{"formula": "monoclinic Ga6P4AsSb", "sg": "Pm, no. 6", "case": "neutral antisite Sb on the P sublattice (Sb(P)) (site 1 of 4), 24-atom supercell, referenced to the pure elements", "xc": "DFT-LDA", "energy of formation [eV]": 0.81}
{"formula": "plattnerite (lead(IV) oxide)", "case": "(001) surface plane, 3.4 Å thin film", "xc": "r2SCAN meta-GGA", "γ_surf [J/m²]": 0.90}
{"formula": "trigonal cobalt rhenium oxide CoRe2O8", "sg": "P-3, no. 147", "case": "neutral missing O atom (v(O)) (1-fold site), periodic cell with 33 atoms", "xc": "PBEsol+DMFT", "maximum long-time d-shell magnetic moment in the paramagnetic phase [Bohr magnetons]": 2.787, "maximum short-time (τ = 0) d-shell moment [Bohr magnetons]": 2.840}
{"formula": "orthorhombic Mg4STe3", "sg": "Pmn21, no. 31", "case": "Mg-site Au (Au(Mg)) (site 3 of 3), 1/16 substitution", "xc": "DSH", "calculated widest DOS gap near the Fermi level EF [eV]": 2.175, "calculated energy separation between the highest filled and lowest empty states [eV]": 1.399, "net spin magnetisation per cell [Bohr magnetons]": 1, "maximum site-projected spin moment [Bohr magnetons]": 0.316}
{"formula": "intermetallic YPt2Sn", "case": "(10-10) film, approx. thickness 12 Å, Au instead of the outermost Pt", "xc": "HISS", "E_vac − EF [eV]": 3.65}
{"formula": "kesterite CZGS", "sg": "I-4, no. 82", "case": "Zn-site Pt (Pt(Zn)), 1/5 substitution", "xc": "PBEsol+SOC", "remark": "doubtful", "net spin magnetisation per cell [Bohr magnetons]": 0.280, "maximum site-projected spin moment [Bohr magnetons]": 0.074, "magnitude of the largest atomic orbital magnetic moment [Bohr magnetons]": 0.024}
{"formula": "trigonal rubidium mercury bismuth bromide RbHgBiBr6", "sg": "P312, no. 149", "xc": "mBEEF", "remark": "doubtful", "orientationally averaged effective hole mass (harmonic average) [m_e]": 6.916}
{"formula": "orthorhombic copper(I) dicyanamide", "sg": "Cmcm, no. 63", "xc": "LDA+U", "mean high-frequency relative permittivity": 4.044, "direction-averaged n(0)": 2.011}